DFT results

Compound & System & Method & Remark & Nuclear quadrupole coupling constant C_Q of ¹⁷O [MHz] & EFG asymmetry parameter η \\
\hline
non-crystalline Ga-Zn oxide of metal composition Ga:Zn = 5:1 & O atom (bonded to 3 Ga; 2.72 Å from the defect) at an O vacancy holding one H (charge -1; as H on metal; the missing O was bonded to 3 Ga; nearest metals Ga at 1.6 Å, Ga at 1.7 Å, Ga at 2.1 Å, Ga at 3.2 Å and Ga at 3.6 Å) & r2SCAN & such values missed their lab check; a learned potential made the glass; metals trap two of the electrons & 4.90 & 0.61 \\